Q: What does DFT-r2SCAN give for Mn4Cr3Ru [Pmmm] (remark: doubtful)?
A: The mean atomic volume is 14 Å³/atom.

Q: What does SG4 give for a neutral Te-on-Se antisite in Y2TeSe [P63/mmc] (32-atom cell, from the pure elements) (remark: doubtful: it includes the strain energy of another functional's geometry)?
A: The defect formation energy is 1.0 eV.

Task: estimate the DFT-r2SCAN result for the tetragonal In10Sn4Bi(100) surface [No. 87] (11.2 Å slab).
Answer: surface energy 0.3 J/m²

Q: What does r2SCAN+rVV10 give for the monoclinic BiIn3Se6(010) surface [No. 11] (6.2 Å slab)?
A: The ionization potential (IP) is 5.5 eV.

Task: estimate the DFT-HSE06 result for Ta2NbVO10 [Amm2].
Answer: theoretical largest energy gap near the Fermi level 3.478 eV and theoretical highest occupied to lowest unoccupied eigenvalue gap 3.478 eV

Q: What does DFT-r2SCAN give for a Hg-on-Ga substitution (Hg_{Ga}) (next to 4 As) in orthorhombic In2Ga2As3Sb [No. 25] (1 of 8 replaced)?
A: The substitution energy is 1.1 eV.

Q: What does DFT-r2SCAN give for an Ir-on-Sr substitution (Ir_{Sr}) (4-fold site) in orthorhombic strontium hafnate [No. 63] (1 of 8 replaced)?
A: The total magnetization of the cell is 3 μB.

Q: What does r2SCAN+rVV10 give for monoclinic MnS6F2 [No. 12] (remark: not the ground state)?
A: The mean atomic volume is 18 Å³/atom.

Task: estimate the rev-vdW-DF2 result for a Sn-on-Cu substitution (Sn_{Cu}) in tetragonal copper aluminate [No. 141] (1 of 4 replaced).
Answer: electronic density of states near the Fermi level (within about 0.4 eV) 0.404 states/eV per atom, spin polarization near the Fermi level -45.84 %, total magnetization of the cell 1.03 μB and largest atomic spin magnetic moment 0.303 μB

Q: What does DFT-PBEsol give for the trigonal MgYCuP2(11-20) surface [No. 156] (4.0 Å slab)?
A: The theoretical electronic band gap is 1.1 eV.

Q: What does DFT-PBEsol give for a S-on-O substitution (S_{O}) in cubic Ba3Ta4O12 [No. 229] (4.17% S-doped)?
A: The electronic density of states near the Fermi level (within about 0.4 eV) is 0.181 states/eV per atom.

Task: estimate the PET-OMat-S (machine-learned potential) result for Sc4TiIn5 [P4/mmm].
Answer: mean atomic volume 22 Å³/atom

Task: estimate the DFT (LDA) result for the tetragonal MgZr(101) surface [No. 129] (8.7 Å slab).
Answer: electronic density of states near the Fermi level (within about 0.2 eV) 1.041 states/eV per atom

Task: estimate the DFT-PBEsol result for Ru5Pt4 [I4/mmm].
Answer: wavenumber of the lowest-lying optical phonon at the Brillouin zone centre (negative if imaginary) 117.5 cm-1

Task: estimate the DFT (LDA) result for cubic Fe3PtN [No. 221].
Answer: magnetization M 1.6 μB/atom
In experiments on it, the saturation moment per atom is 1.58 μB (fcc).

Task: estimate the DFT-PBEsol result for orthorhombic ytterbium(II) bromide [No. 58] (remark: doubtful: two programs disagree under PBEsol).
Answer: E_f -2.3 eV/atom

Q: What does DFT-HSE06 give for a Sb-on-P substitution (Sb_{P}) in orthorhombic LaPS [No. 62] (1 of 8 replaced)?
A: The substitution energy is 0.5 eV.

Task: estimate the PET-OMAD-S (machine-learned potential) result for ZrPt5Zn4 [P4/mmm].
Answer: E_f -0.6 eV/atom

Task: estimate the DFT-PBEsol result for a neutral H interstitial in C [Fd-3m] (54-atom cell, from the pure elements) (remark: doubtful).
Answer: defect formation energy 5.2 eV

Q: What does DFT-r2SCAN give for a (11-20) film of SrAlSiH (about 8 Å thick, with Br for the outermost H)?
A: The ionization potential (IP) is 4.5 eV.

Task: estimate the SevenNet-0 (machine-learned potential) result for rhombohedral Ba2NiZn [No. 160].
Answer: mean atomic volume 36 Å³/atom

Q: What does r2SCAN+D4 give for the (010) surface of InAl3P4 [Cm] (7.9 Å film)?
A: The ionization potential (IP) is 5.9 eV.

Q: What does HSE06+D3(BJ) give for a neutral lattice vacancy (V_{P}) (site 1 of 4) in orthorhombic phosphorus [No. 38] (pure-element reservoirs, 24-atom supercell) (remark: doubtful: it includes the strain energy of another functional's geometry)?
A: The defect formation energy is 1.2 eV.

Q: What does DFT (LDA) give for the tetragonal ScGeTaO6(100) surface [No. 102] (9.3 Å slab) (remark: doubtful: it includes the strain energy of another functional's geometry)?
A: The surface energy is 1.5 J/m².